DFT results

Experiment gives ThMn2Si2 (I4/mmm) an ordered moment of 1.75 μB (tetragonal, for Mn). ThMn2Si2 (space group I4/mmm) was studied in DFT-r2SCAN, where its largest spin magnetic moment in an atom-centered sphere equals 3.36 μ_B.
Cs5AuI4 (space group I4/m) was studied in r²SCAN+SOC, where its spin-splitting energy ΔE (VB) equals 0.00 meV, its valence-band spin-splitting constant equals 0.00 eV Å, its spin splitting of the conduction band equals 0.00 meV and its spin-splitting coefficient α for conduction electrons equals 0.00 eV Å.
Within DFT-r2SCAN, Mg5Ag6Ga (space group Immm) is found to have a real part of the relative permittivity at 633 nm of -12 and an ε″(633 nm) of 22.
BaEr4Si5O17 (space group P21/m, monoclinic) was studied in DFT-r2SCAN, where its V_zz(Ba) equals 9.81 ×10²¹ V/m², its η_Q(Ba) equals 0.35, its Ba NQCC (absolute value) equals 56.0 MHz and its Ba NQR frequency ν_NQR (highest line) equals 28.6 MHz.
Within DFT-r2SCAN, Y3ReC3 (space group Cmcm, orthorhombic) is found to have a mean Bader charge on yttrium atoms of 1.75 e, a mean Bader charge on rhenium atoms of 0.25 e and a mean Bader charge on carbon atoms of -1.84 e.
Within DFT-r2SCAN, Li2Cu3(SeO3)2(SeO4)2 (space group C2/c) is found to have an energy above the hull (EAH) of 0.0 meV atom⁻¹, an atomization energy per atom of 3.82 eV atom⁻¹ and a D_calc of 4.20 g/cm^3.
Within DFT-r2SCAN, SrCaAl2Si2N6 (space group P1) is found to have a number of 3p electrons per aluminum atom in filled states of 0.9, an occupied Al 3p band center relative to the valence band maximum of -3.66 eV, a number of 3p electrons per silicon atom in filled states of 1.1, an occupied Si 3p band center relative to the valence band maximum of -4.52 eV, a number of 2p electrons per nitrogen atom in filled states of 4.6 and an occupied N 2p band center relative to the valence band maximum of -2.79 eV.
CeCoPH (space group P4/nmm, tetragonal) was studied in DFT-r2SCAN, where its atomic volume equals 14.3 A^3/atom.
Within DFT-r2SCAN, CuInSeS (space group R3m, rhombohedral) is found to have an interband imaginary permittivity ε″ at 3 eV of 4.4 and an interband imaginary permittivity ε″ at 5 eV of 8.9.
Within DFT-r2SCAN, TaVRh (space group P4mm, tetragonal) is found to have a Ta 5d PDOS at E_F (states/eV/Ta atom) of 0.56, a V 3d PDOS at E_F (states/eV/V atom) of 0.79 and a Rh 4d PDOS at E_F (states/eV/Rh atom) of 0.29.
Within DFT-r2SCAN, La4RhAgAu2 (space group R-3m, rhombohedral) is found to have a V_zz(Rh) of 5.12 ×10²¹ V/m², a η_Q(Rh) of 0.00, a V_zz(Ag) of -2.79 ×10²¹ V/m² and a η_Q(Ag) of 0.00.
PbC2O4 (space group P-1, triclinic) was studied in r²SCAN+rVV10, where its hole effective mass at 10° from [101] equals 0.96 m₀, its hole effective mass at 19° from [1−1−1] equals 2.0 m₀ and its hole effective mass at 20° from [11−1] equals 5.4 m₀.
Fe14CoGa (space group Cmmm, orthorhombic) was studied in DFT-r2SCAN, where its V_zz(Co) equals 4.66 ×10²¹ V/m², its η_Q(Co) equals 0.18, its Co NQCC (absolute value) equals 47.3 MHz, its Co NQR frequency ν_NQR (highest line) equals 10.1 MHz, its V_zz(Ga) equals 1.60 ×10²¹ V/m² and its η_Q(Ga) equals 0.69.
Within r²SCAN+rVV10, C13H8Br2ClNO (space group P-1, triclinic) is found to have an energy above the hull (EAH) of 295 meV atom⁻¹, an atomization energy per atom of 5.08 eV atom⁻¹ and a D_calc of 2.10 g/cm^3.
Within DFT-r2SCAN, Cu10Mn2Sb4S13 (space group I-42m, tetragonal) is found to have an energy above the hull (EAH) of 47 meV atom⁻¹, an atomization energy per atom of 3.62 eV atom⁻¹, a D_calc of 4.88 g/cm^3 and a DFT+SOC formation energy of -0.379 eV atom⁻¹.
Ba2V3F12 (space group P-1, triclinic) was studied in r²SCAN+U, where its valence band edge splitting ΔE_v between spin channels equals 4.61 eV and its onset of opposite-spin states above the bottom of the conduction band equals 1.54 eV.
Within DFT-r2SCAN, NiRuGe (space group Cm, monoclinic) is found to have an unscreened plasma frequency of 3.59 eV, a √⟨v_F²⟩ of 3.13 ×10⁵ m/s, a ρλ of 13.1 ×10⁻¹⁶ Ω m², an ω_p,min of 2.72 eV, a ħω_p (max) of 4.09 eV and a resistivity scaling figure of merit ρλ for the best axis of 9.90 ×10⁻¹⁶ Ω m².
Within DFT-r2SCAN, BaCa2Mg9 (space group R-3m) is found to have an avg. Bader vol. (Ba) of 32.4 Å3, an avg. Bader vol. (Ca) of 18.5 Å3 and an avg. Bader vol. (Mg) of 30.6 Å3.
In3VO7 (space group Cmcm, orthorhombic) was studied in r²SCAN+SOC, where its spin-splitting energy ΔE (VB) equals 0.00 meV, its valence-band spin-splitting constant equals 0.00 eV Å, its spin splitting of the conduction band equals 0.00 meV and its spin-splitting coefficient α for conduction electrons equals 0.00 eV Å.
Within DFT-r2SCAN, Ca3Pt2Sn7 (space group Cmmm, orthorhombic) is found to have a spectral extent of optical hyperbolicity of 0.00 eV and a mean imaginary part of the interband dielectric function from 800 to 2500 nm of 34.
Within DFT-r2SCAN, BaPd3Ag2 (space group P6/mmm) is found to have a CIELAB lightness L* of 79, an a* value of 2, a CIELAB b* of 3 and a CIELAB chroma C* of 4.
KAcW2O8 (space group C2/m) was studied in DFT-r2SCAN, where its mean Bader charge on potassium atoms equals 0.89 e, its mean Bader charge on actinium atoms equals 2.42 e, its mean Bader charge on tungsten atoms equals 3.07 e and its mean Bader charge on oxygen atoms equals -1.18 e.
Within DFT-r2SCAN, Ag3B6O10I (space group Pnma) is found to have a m_e*[100] of 0.58 m₀, a m_e*[010] of 0.77 m₀ and a conduction-band effective mass along c of 0.80 m₀.
Tl2Ga2Sb2O7 (space group P-3m1, trigonal) was studied in DFT-r2SCAN, where its V_zz(Tl) equals 2.10 ×10²¹ V/m², its η_Q(Tl) equals 0.00, its V_zz(Ga) equals -1.40 ×10²¹ V/m², its η_Q(Ga) equals 0.00, its Ga NQCC (absolute value) equals 5.79 MHz and its Ga NQR frequency ν_NQR (highest line) equals 2.90 MHz.